We ran SevenNet-l3i5 (machine-learned potential) on ordered GeS0.5Se0.5 [No. 11] (remark: doubtful: it includes the strain energy of another functional's geometry) and found that its formation energy is -0.23 eV/atom.

We ran PW91 on TiHfSrBaO6 [No. 216] and found that its formation energy is -3.39 eV/atom.

We ran PET-OMat-S (machine-learned potential) on a sheet of Ta2WS6 [Cm] (1 layer) (remark: doubtful: it includes the strain energy of another functional's geometry) and found that its formation energy is -0.98 eV/atom.

We ran r2SCAN+rVV10 on Ru2NbScSi2 [No. 31] (remark: doubtful: it includes the strain energy of another functional's geometry) and found that its formation energy is -0.83 eV/atom.

We ran rVV10 on SnNbSeS3 [No. 6] (remark: doubtful: it includes the strain energy of another functional's geometry) and found that its formation energy is -0.68 eV/atom.

When IrRuSi2 [No. 123] is calculated with r2SCAN, the formation energy is -0.43 eV/atom.

When GaBiO3 [No. 161] is calculated with PBEsol+D3 (remark: doubtful: it includes the strain energy of another functional's geometry), the formation energy is -1.66 eV/atom.

When PbSnSi3Ge5 [No. 8] is calculated with rSCAN (remark: doubtful: it includes the strain energy of another functional's geometry), the formation energy is 0.13 eV/atom.

When Ga2InScO6 [No. 164] is calculated with PBE (remark: doubtful: it includes the strain energy of another functional's geometry), the formation energy is -2.16 eV/atom.

We ran LDA on ZrGeSi [No. 22] and found that its formation energy is -0.61 eV/atom.

We ran MS2 on an ultrathin sheet of MoWS2Se2 [No. 8] (layer number N = 1) (remark: doubtful: it includes the strain energy of another functional's geometry) and found that its formation energy is -0.74 eV/atom.

When ordered GaAs0.75P0.25 [No. 215] is calculated with LAK, the formation energy is -0.50 eV/atom.

We ran MACE-MPA-0+D3(BJ) (machine-learned potential) on GeSn2N4 [No. 6] and found that its formation energy is 0.06 eV/atom.

When Si3CGe2 [No. 44] is calculated with LDA (remark: doubtful: it includes the strain energy of another functional's geometry), the formation energy is 0.15 eV/atom.

When Ga2InAlSb2As2 [No. 6] is calculated with PET-MAD-S 1.6 (machine-learned potential), the formation energy is -0.31 eV/atom.

When Al2Ga3P2As3 [No. 44] is calculated with PBE, the formation energy is -0.43 eV/atom.